DFT results

InGaZnO4 in a low-density amorphous state at 4.75 g/cm³, O atom (bonded to 2 In and 1 Ga at 1.86 to 2.14 Å), defect-free, melt-quenched sample 1 by DFT (r2SCAN) (remark: such values missed their lab check; a learned potential made the glass) => ¹⁷O QCC (C_Q) 5.03 MHz, asymmetry parameter of the nuclear quadrupole interaction 0.53